First-principles data

When the (11-20) surface of Zr2Nb2CN3 (R3m) (7.9 Å film) is calculated with r²SCAN, the ⟨d$_{NN}$⟩ is 2.112 Å, the vertical distance between the film's topmost and bottommost nuclei is 6.419 Å and the separation of the closest pair of atoms is 2.003 Å.